Computed values

| formula | symmetry | case | functional | remark | result |
|---|---|---|---|---|---|
| gaseous tris(dimethylamino)silane (SiH(NMe2)3) | - | C atom (bonded to 3 H and N; one of 6 alike), isolated molecular species | PBEsol ΔSCF on r2SCAN+rVV10 geometries | - | core-level C 1s binding energy (from the vacuum level, calibrated to one measured line) 291.10 eV; core-level C 1s binding-energy shift (relative to C bonded to 4 H in gaseous CH4) 0.26 eV |
| wurtzite GaN doped with 8.33% Lu on the cation sites | - | ε = 0% (biaxial), (0001) film, Ga44Lu4N48 SQS supercell, collective wurtzite-to-wurtzite inversion via the layered-hexagonal geometry | r2SCAN+rVV10 | - | volume per cation site (at the transition state) 22.77 Å³; c/a ratio (at the transition state) 1.573; theoretical band gap (at the transition state) 2.26 eV |
| gaseous ScCl2Br | - | name: bromodichloroscandium | binary-encounter-Bethe (BEB) theory on Hartree-Fock orbitals with an ωB97M-V threshold | not checked against measurements; Hartree-Fock's electronic state may differ from DFT's | peak total electron-impact ionization cross section 13.0 Å²; electron energy at the peak of the ionization cross section 68 eV |
| Langmuir–Hinshelwood step cyclo[CCHCHCHCH](a) + O(a) → cyclo[CCCHCHCH](a) + OH(a) over Ru(10-11) | - | - | r2SCAN+rVV10//rev-vdW-DF2 | the same calculation in rev-vdW-DF2 missed its lab check | activation barrier from the separately adsorbed reactants 1.62 eV |
| gaseous CoBr2⁻ | - | triplet, anion of: cobalt dibromide | ωB97X-D3(BJ) | - | harmonic wavenumber (mode 1 of 4 in ascending order) 78 cm-1; harmonic wavenumber (mode 2 of 4 in ascending order) 79 cm-1; harmonic wavenumber (mode 3 of 4 in ascending order) 178 cm-1; harmonic wavenumber (mode 4 of 4 in ascending order) 324 cm-1 |
| amorphous InGaZnO4 (cooled at 270 K/ps) | - | O atom (bonded to 2 Ga and 1 Zn; 2.20 Å from the defect) at interstitial H (charge -1; as a hydroxyl; nearest metals Zn at 2.4 Å, Zn at 2.5 Å, In at 2.7 Å, In at 2.8 Å and Ga at 3.2 Å) | r2SCAN meta-GGA | such values missed their lab check; a learned potential made the glass; metals trap two of the electrons, and in HSE06 such forms are almost never as stable as charge +1 | quadrupole coupling C_Q of ¹⁷O -4.76 MHz; field-gradient asymmetry η 0.54 |
| gas-phase reaction RuCpEt(CO)2 → RuCpH(CO)2 + C2H4 | - | - | ωB97M(2)//PBE0-D3(BJ) | not checked against measurements | reaction enthalpy at 298 K 68.0 kJ/mol |
| YPdGa2 | Cmcm | r2SCAN structure, axes a < c < b | LAK | - | product ρλ of resistivity and mean free path (constant mean free path, along a) 14.2 ×10⁻¹⁶ Ω m²; product ρλ of resistivity and mean free path (constant mean free path, along b) 17.6 ×10⁻¹⁶ Ω m²; product ρλ of resistivity and mean free path (constant mean free path, along c) 16.1 ×10⁻¹⁶ Ω m²; product ρλ of resistivity and mean free path (constant mean free path, from the conductivity's mean over directions) 15.8 ×10⁻¹⁶ Ω m² |
| aqueous-phase reaction Hf(C4H3O6)(OH)(H2O)4 → Hf(C4H3O6)(OH)2(H2O)⁻ + 2 H2O + H⁺ | - | ligand, in any protonation state: L-tartrate | ωB97M-V/SMD//B3LYP-D4 with 12 explicit outer waters | this method missed its lab check; the method's mean absolute error on like measurements is 1.6 log units | pKa at 25 °C 4.5; standard Gibbs energy of reaction at 25 °C 25.7 kJ/mol |
| ligand redistribution Ga(CH3)3(g) + Si2H6(g) → GaH(CH3)2(g) + CH3SiH2SiH3(g) | - | - | PW6B95-D3(BJ)//ωB97X-D3(BJ) | not checked against measurements | reaction enthalpy at 298 K -6.9 kJ/mol |
| anatase TiO2 | I41/amd | Cu on Ti's site, charge +2, spin 5/2, about Cs symmetry, nucleus: O with 1 Cu at 2.01 Å and 2 Ti at 2.08 to 2.16 Å, 2.01 Å from the atom with the most spin, mean of 2 alike | DD-PBE0 on HSE06 geometries | a lower, rearranged state exists | isotropic ¹⁷O hyperfine coupling a -15.8 MHz; axial ¹⁷O hyperfine coupling b (A∥ = a + 2b) -22.2 MHz; quadrupole coupling eQVzz/h of ¹⁷O -11.9 MHz; net spin on the atom (in its Voronoi cell) 0.998 electrons |
| gas-phase reaction Al(CH3CH(CH3)O)(CH3)2 + Si(OH)(OSiH3)3 → Al(OSi(OSiH3)3)(CH3CH(CH3)O)(CH3) + CH4 | - | second reactant: a molecular model of a lone silanol; surface modeled: silica | transition-state theory with Eckart tunneling on r2SCAN-D4//ωB97X-D3(BJ) | not checked against measurements; overstated, as the saddle lies below the reactants | log10 of the rate constant in cm³ molecule⁻¹ s⁻¹ (100 °C, high-pressure limit) -12.3; log10 of the rate constant in cm³ molecule⁻¹ s⁻¹ (200 °C, high-pressure limit) -13.7; log10 of the rate constant in cm³ molecule⁻¹ s⁻¹ (300 °C, high-pressure limit) -14.5; log10 of the rate constant in cm³ molecule⁻¹ s⁻¹ (400 °C, high-pressure limit) -15.0 |
| the intermediate in the aqueous cleavage of the B-O bond of B(OH)F-OSi(OH)3 (a cluster model of borosilicate glass) by OH⁻ | - | 3 further explicit waters, etchant at 1 mol/L, associative path; at this point: adduct | B3LYP-D4/C-PCM | - | B-O distance (bond to the leaving group) 1.459 Å |
| zb-GaN:Zn,Ti with Zn on 25% and Ti on 25% of cation sites | - | σ = 0, single SQS configuration, Ga24Zn12Ti12N48 | DFT (PBEsol) | the same calculation in HSE06 missed its lab check | theoretical band gap (counting any defect levels) 1.06 eV |
| an SnS-type monolayer of GeSe | - | at -1% biaxial strain, relaxed from a polar start | DFT-LDA | not checked against measurements | 2D stress along the armchair axis (positive if tensile) -0.69 N/m; 2D stress along the zigzag axis (positive if tensile) -0.95 N/m |
| MoSi2 | I4/mmm, tetragonal | point defect Na_i | r2SCAN meta-GGA | not checked against measurements; may not be converged with the cell's size; it pushes an atom of Si off its site | solution energy (against bulk Na) 7.44 eV |
| aqueous cleavage of the Si-F bond of Si(OSiH3)(OH)2-F (a cluster model of fluorinated SiO2) by acid hydrolysis with H3O⁺ | - | 3 extra explicit H2O, [etchant] = 1 M, associative pathway | r2SCAN-D4/SMD//B3LYP-D4 | this method missed its lab check; probably too high, as the hydronium must stay beside the bond | Gibbs energy of the product complex relative to the separated reactants (25 °C) 55.7 kJ/mol |
| dangling bond on a Ga atom back-bonded to two As and one O, near the interface between Al2O3 and In0.5Ga0.5As(001) terminated by cations | - | 0.5 Å into the In0.5Ga0.5As from interface 1, the upper cation-terminated (001) face of In0.5Ga0.5As against Al2O3, total charge -1, reaction: Ga-H + H in a bond of the channel → bare Ga + H2 | r2SCAN meta-GGA | one path at one site in one model; the bonds that change differ from those named; only H's modes are counted, with one too many at the saddle; not checked against measurements | zero-point correction to the forward barrier (with hydrogen) -0.003 eV; zero-point correction to the forward barrier (with deuterium) -0.002 eV; zero-point correction to the reverse barrier (with hydrogen) 0.016 eV; zero-point correction to the reverse barrier (with deuterium) 0.011 eV; zero-point correction to the reaction energy (with hydrogen) -0.019 eV; zero-point correction to the reaction energy (with deuterium) -0.013 eV |
| gaseous Rh(dmae) | - | name: (2-dimethylaminoethoxo)rhodium | ωB97M-V without VV10//ωB97X-D3(BJ) | a ground state's spin is unsure; spin-contaminated | dipole moment 4.47 D |
| [Pb(C6H4O2)(H2O)2](aq) | - | seesaw, singlet, ligand bound by 2 phenolic O; ligand, in any protonation state: catecholate | ωB97M-V/SMD//B3LYP-D4 with 12 explicit outer waters | - | total intrinsic atomic orbital charge on the outer waters -0.08 e |
| reaction of SiCl3-Cl with F⁻ in water that breaks the Si–Cl bond | - | 3 extra explicit H2O, [etchant] = 1 M, associative pathway | ωB97M-V/SMD//B3LYP-D4 | this method missed its lab check; in ωB97M-V/SMD it lies below a neighboring minimum, so is no barrier from that side | Gibbs energy of the first transition state relative to the separated reactants (Si-F forms, 25 °C) 38.9 kJ/mol |
| free-standing monolayer WSe2 (2H) under 2% biaxial tension | - | - | dielectric-dependent range-separated hybrid r2SCAN | such values missed their lab check | valence band maximum relative to the vacuum level -5.84 eV |
| third intermediate in the aqueous cleavage of the Si-O bond of SiF3-OSO2OH (a cluster model of SiO2 in sulfuric acid) by F⁻ | - | 3 further explicit waters, etchant at 1 mol/L, associative path; at this point: adduct | B3LYP-D4/C-PCM | - | Si-O distance (bond to the leaving group) 1.969 Å |
| alpha-GeTe | R3m | Er on Ge's site | HSE06 hybrid DFT | - | distance from the Er atom to its nearest neighbour, Te (charge +1) 3.04 Å; displacement of the Er atom from the lattice site (charge +1) 0.34 Å |
| dissociative electron capture by gaseous CFClBrI to give CFClI + Br⁻ | - | - | ωB97M-V//ωB97X-D3(BJ) | not checked against measurements | thermochemical threshold energy at 0 K -0.78 eV |
| free pair of neutral potassium and rhenium atoms | - | lowest unrestricted SCF solution located | scalar-relativistic r2SCAN | - | expectation value of S² (2.2 Å apart) 6.08; expectation value of S² (2.4 Å apart) 6.08; expectation value of S² (2.6 Å apart) 6.11; expectation value of S² (2.8 Å apart) 6.15 |
| bare Cu(111) | - | reaction RuO4 → RuO3* + O* at a full inhibitor layer of pivalic acid (bound by tBuCOOH → C5H9O2* + ½ H2; 3.4 per nm²), 1.48 nm² cell | optB88-vdW//r2SCAN+rVV10 | not checked against measurements; from a constrained structure, not a true saddle; the inhibitors move aside, over an unknown barrier | transition-state energy (relative to the separated reactants) -1.62 eV; activation barrier (from the adsorbed state) 0.88 eV; shift of the transition-state energy by the inhibitor (inhibited less uninhibited surface, each at its best site) 0.28 eV |
| O vacancy near the amorphous SiO2/amorphous InGaZnO4 interface (model 2) | - | d = 4.2 Å from interface 1 into a-InGaZnO4, local coordination 3 × Ga | HSE06 hybrid DFT | one site in one model | net spin moment (charge state 0) 0.00 μB; shortest distance across the vacancy, Ga-Ga (charge state 0) 2.77 Å |
| gas-phase reaction Al(OiPr)3 + H2O → Al(OH)(OiPr)2 + iPrOH | - | - | r2SCAN-D4//PBE0-D3(BJ) | not checked against measurements | reaction enthalpy at 298 K 1.2 kJ/mol |
| free-standing (111) slab of polar orthorhombic (Pca21) HfO2 with 5 cation layers | - | bulk polarization along c, 1×2 supercell, F⁻ bound to the positive termination and F in place of O on the negative one, 3 of each per 90 Å² cell | LDA on r2SCAN+rVV10 geometries | not checked against measurements | energy of the crystal that it was cut from relative to the bulk monoclinic (P21/c) phase 48.6 meV per cation; vacuum level at the polarization's positive face minus that at its negative face 0.63 eV |
| β-Si3N4(0001) with 6.0 NH2 and 6.0 NH per nm² | - | reaction N-H* + Zr(NEtMe)4 → N-Zr(NEtMe)3* + HNEtMe (first ligand exchange), 1.50 nm² cell | rev-vdW-DF2//r2SCAN+rVV10 | not checked against measurements; includes a rearrangement after desorption | desorption energy of the gaseous product -0.20 eV |
| Si2CN4 | Aea2 | interstitial Cl, with the pure elements as reservoirs | HSE06 hybrid DFT | a lower state may be missing; not checked against measurements | formation energy with Fermi level in mid gap 0.97 eV; most stable charge with Fermi level in mid gap -1 e; formation energy with Fermi level at valence band top (charge +1) 0.89 eV; formation energy with Fermi level at valence band top (charge 0) 2.10 eV; formation energy with Fermi level at valence band top (charge -1) 3.88 eV |